We ran PET-MAD-S 1.6 (machine-learned potential) on Al3CuLa3Ge2 in #189 and found that its single-crystal elastic constant C44 is 53.70 GPa, its isotropic Poisson ratio (VRH) is 0.328, its isotropic aggregate VP is 4.199 km s⁻¹, its polycrystalline transverse sound velocity is 2.125 km s⁻¹ and its Debye temperature ΘD from the average sound velocity is 250.6 K.
When Zr4Ta2C3 in #156 is calculated with SevenNet-0 (machine-learned potential), the single-crystal elastic constant C44 is 37.40 GPa, the isotropic Poisson ratio (VRH) is 0.353, the isotropic aggregate VP is 5.187 km s⁻¹, the polycrystalline transverse sound velocity is 2.475 km s⁻¹ and the Debye temperature ΘD from the average sound velocity is 328.3 K.